Q: What does HSE03 give for an ultrathin sheet of ordered HfSe1.5S0.5?
A: The ionization energy is 6.14 eV.

Task: estimate the SCAN result for a thin film exposing the (010) face of InN3ScY (film thickness ~7 Å, plane indexed on the ordered lattice, Ga replacing the outermost Y atoms).
Answer: ionization energy 4.83 eV

Q: What does GGA-PBE give for the (11-20) surface of rhombohedral AlBi2O6Ti (R-3) (11.1 Å thick film)?
A: The ionization energy is 4.76 eV.

Task: estimate the HSE result for the (11-20) surface of rhombohedral AuCu3OS (R3m) (9.8 Å thick film).
Answer: ionization energy 6.03 eV